Calculated properties

A Ga atom (bonded to 4 O; 3.78 Å from the defect) at an O vacancy holding one H (charge +1; as H on metal; the missing O was bonded to 4 Zn; nearest metals Zn at 1.8 Å, Zn at 1.9 Å, Zn at 1.9 Å, Zn at 2.7 Å and Ga at 3.8 Å) in amorphous Ga-Zn oxide (Ga:Zn = 1:5) was studied in HSE06 on r2SCAN geometries (remark: such values missed their lab check; a learned potential made the glass), where its quadrupole coupling C_Q of ⁷¹Ga equals 30.9 MHz.

Within HSE06 ΔSCF on r2SCAN geometries, interstitial H next to interstitial H in HfZrO4 in Pc (polar orthorhombic phase, Hf and Zr in alternate (001) planes, charge -2, atom: Zr with 2 H at 1.91 to 1.96 Å and 7 O at 2.09 to 2.75 Å, 1.9 Å from the defect) (remark: such values missed their lab check, which had only other elements) is found to have a core-level Zr 3d binding-energy shift (relative to the perfect crystal) of -0.79 eV.

Within rev-vdW-DF2, Ni in place of one Ir atom 2.3 Å below the Al/Ir-terminated IrAl(110) surface is found to have a height of Ni above the clean surface's top atoms of -2.35 Å, a displacement of Ni from the lattice site of 0.00 Å, a distance from Ni to the nearest Al of 2.51 Å, a distance from Ni to the nearest Ir of 2.96 Å, a Bader charge of Ni of -0.73 e and a largest displacement of a host atom of 0.03 Å.

Within r²SCAN, an oxygen vacancy next to antisite zinc on the gallium sublattice in InGaZnO4 in P2/m (Ga and Zn ordered in rows, charge +1, on the O site with 2 Ga at 1.88 to 2.15 Å and 2 Zn at 1.97 Å) is found to have a Bader charge of O (one atom 4.5 Å from the defect's centre) of -1.30 e.

Within r²SCAN, Pb at the fcc Cu Σ9 (221)[1-10] symmetric tilt GB (substituting for Cu 1.6 Å from the boundary plane, one solute atom per 0.77 nm²) (remark: this method missed its lab check) is found to have a segregation energy from a substitutional site in bulk Cu (negative if bound) of -0.48 eV.

Bis(cyclopentadienyl)dihydridomolybdenum adsorbed on a full inhibitor layer of acetic acid (bound by AcOH → C2H3O2* + ½ H2; 7.4 per nm²), less one molecule per cell, on clean W(110) (1.48 nm² cell) was studied in optB88-vdW//r2SCAN+rVV10 (remark: not checked against measurements), where its molecular adsorption energy (negative if bound) equals -0.56 eV.

Within CCSD(T)//PBE0-D3(BJ), the gas-phase reaction Al(CH3CH(CH2)CH3)3 → Al(CH3CH(CH2)CH3)2 + CH3CH(CH2)CH3 (remark: not checked against measurements) is found to have a reaction enthalpy at 298 K of 331.3 kJ/mol.

The band of the O-H stretch of OH bonded to two Hf (one mode per cell) at the reacting site after the step O-H* + HfCl4 → O-HfCl3* + HCl on hydroxylated m-HfO2(001) surface at a bridging OH coverage of 7.6 nm⁻² (1.1 nm² cell) was studied in PBEsol (remark: not checked against measurements; the product may have lower forms), where its infrared intensity (per cell, field normal to the surface) equals 34 km/mol.

SnCl⁻ formation by electron attachment to gas-phase SnOCl with loss of a neutral oxygen atom was studied in B2GP-PLYP-D3(BJ)//ωB97X-D3(BJ) (remark: not checked against measurements), where its thermochemical threshold energy at 0 K equals 1.99 eV.

The reaction Si-Si + H2O → Si-OH + H-Si of one molecule with one Si-Si bond in a-Si:H with 10 at.% H (H12Si108 model) (at one 2.43 Å bond picked for a low transition state and for a low product, with the attacked Si bonded to 4 Si, and the leaving Si to 4 Si at angles of 62°, 91° and 119° to the bond) was studied in rev-vdW-DF2 on r2SCAN+rVV10 geometries (remark: not checked against measurements; a learned potential made the glass; some cells of the glass have a lower form), where its energy of the molecule beside the bond before it reacts (relative to the free gas and the empty glass) equals 0.21 eV.

An O atom (bonded to 2 In and 1 Ga at 1.83 to 2.14 Å) in amorphous multicomponent oxide with In, Ga and Zn cations in a mole ratio of 4:2:3 (defect-free, quenched sample 4) was studied in LAK on r2SCAN geometries (remark: such values missed their lab check; a learned potential made the glass), where its quadrupole coupling C_Q of ¹⁷O equals 4.58 MHz.

Within B2GP-PLYP-D3(BJ)//ωB97X-D3(BJ), dissociative electron capture by SiCl3(O2CH) in the gas phase giving SiCl3 + O2CH⁻ (remark: not checked against measurements) is found to have a thermochemical threshold energy at 0 K of 1.54 eV.

Within transition-state theory on optB88-vdW//r2SCAN+rVV10, the reaction Ru(EtCp)(NC4H4) → Ru(EtCp)* + NC4H4* (Ru(EtCp)(NC4H4) = (ethylcyclopentadienyl)(pyrrolyl)ruthenium) at a full inhibitor layer of (dimethylamino)trimethylsilane (bound by SiMe3(NMe2) → SiC5H14N* + ½ H2; 1.9 per nm²) on clean Ru(0001) (1.57 nm² cell, gas at 10 Pa) (remark: not checked against measurements; from a constrained structure, not a true saddle; the inhibitors move aside, over an unknown barrier; the product can fall back, so it assumes a further step that takes 1 s; the top may be a constrained point on the way into the layer; with estimated vibrations) is found to have a log10 of the net rate per site in s⁻¹, ignoring competing reactions (150 °C) of -4.7, a log10 of the net rate per site in s⁻¹, ignoring competing reactions (250 °C) of -6.4 and a log10 of the net rate per site in s⁻¹, ignoring competing reactions (350 °C) of -7.5.

Within r²SCAN, an interstitial O2 molecule in amorphous In-Ga-Zn oxide (In:Ga:Zn = 2:3:1) (at a site beside a void where it rests at charge 0 as a triplet O2 molecule, with O bonded to no metal, and O bonded to Zn at 2.21 Å) (remark: a learned potential made the glass; not checked against measurements, and a related check on crystals missed; one site in one model) is found to have an effective correlation energy U of 0.59 eV.

The reaction O-H* + Hf(MeCp)2Me(OMe) → O-Hf(MeCp)2(OMe)* + CH4 (Hf(MeCp)2Me(OMe) = methoxo(methyl)bis(methylcyclopentadienyl)hafnium) on hydroxylated monoclinic ZrO2 (-111) surface with a bridging OH density of 4.5 nm⁻² (1.33 nm² cell) was studied in ωB97M-V//r2SCAN+rVV10 (remark: not checked against measurements; other bonds change too), where its reaction energy (from the separated reactants to the adsorbed products) equals -3.42 eV, its reaction energy (from the separated reactants to the separated products) equals -3.19 eV and its desorption energy of the gaseous product equals 0.23 eV.

Within r2SCAN + Boltzmann transport with a constant mean free path, Heusler AgAuZn2 (r2SCAN structure) (remark: this method missed its lab check) is found to have an apparent carrier density from the size of the mean Hall coefficient at 295 K of 12.1 ×10²² cm⁻³ and a Hall mobility at 295 K per nm of mean free path of 0.606 cm²/(V s).

Within r2SCAN+rVV10, the reaction Si3H8(g) + H* → SiH3* + Si2H6(g) (exchange with a surface group; the two bonds swap partners) at a surface Ge atom on Ge(110):H (1.36 nm² cell) is found to have a Si-Ge distance at the transition state (a bond that the reaction forms) of 2.97 Å, a Si-H distance at the transition state (a bond that the reaction forms) of 1.86 Å, a Si-Si distance at the transition state (a bond that the reaction breaks) of 2.61 Å, a Ge-H distance at the transition state (a bond that the reaction breaks) of 2.40 Å and a lower bound on the transition state's imaginary frequency of 848 cm-1.

Within B2GP-PLYP-D3(BJ)//ωB97X-D3(BJ), the gas-phase dissociation NbI3 → NbI2 + I (remark: not checked against measurements) is found to have a bond dissociation energy at 0 K of 3.08 eV.

the Be–Br pair (neutral atoms, isolated) (lowest electronic state found, head-on collision, by centre-of-mass energy) was studied in scalar-relativistic CCSD(T) (remark: not checked against measurements), where its distance of closest approach (at 1000 eV) equals 0.3262 Å and its distance of closest approach (at 3000 eV) equals 0.1929 Å.

Within LAK on r2SCAN geometries, a Ga atom (neighbours O at 1.84, 1.87 and 1.90 Å; nearest metal Ga at 3.07 Å; 1.71 Å from the defect) with the most spin in its sphere at an O vacancy holding one H (charge 0; as H on metal; the missing O was bonded to 3 Ga; nearest metals Ga at 1.7 Å, Ga at 1.9 Å, Ga at 2.5 Å, Ga at 3.3 Å and Ga at 3.3 Å) in amorphous form of Ga2O3 (remark: a learned potential made the glass; this form is never the stable one in HSE06) is found to have a net s spin on the atom (in its PAW sphere) of 0.208 electrons, a net p spin on the atom (in its PAW sphere) of 0.144 electrons and a net d spin on the atom (in its PAW sphere) of -0.006 electrons.

Within r2SCAN+rVV10, an F atom (in C2HF3O2; bonded to C; one of 3 alike) of reacted CF3COOH (turned into C3H4F3O2 (with CH3 from the slab, on Si)) on α-cristobalite SiO2(101) with 2.4 OSiMe3 and 2.4 OH per nm² (coverage 0.61 per nm²) (remark: one of several forms of this termination; other products may be lower) is found to have a bond length F-C of 1.34 Å and a height above the adsorbate-free surface's top heavy atom of 0.8 Å.

Within PBEsol on r2SCAN geometries, a single La impurity atom in H-free SiOC glass with 9% C (charge +3, Fermi level at mid-gap, mean over cells' lowest sites) (remark: not checked against measurements; the glass is a bond-switching model) is found to have a solution energy (against bulk La) of -0.26 eV and a solution energy (against a free La atom) of -5.00 eV.

Within vdW-DF2, acetic acid adsorbed on bare NiAl(110) (coverage 1.08 per nm², reacted: split into C2H3O (on Al and Ni) and OH (on Al and Ni), 1 C-O bond opened) (remark: the same calculation in r2SCAN+rVV10 missed its lab check; other products may be lower) is found to have a reactive adsorption energy from the gas (negative if exothermic) of -0.91 eV.

Zinc at an interstitial site in GaSb (with the pure elements as reservoirs) was studied in r2SCAN+rVV10 with HSE06 band edges (remark: an unsure finite-size correction; a lower state may be missing; not checked against measurements), where its formation energy with Fermi level in mid gap equals 1.97 eV and its most stable charge with Fermi level in mid gap equals 0.00 e.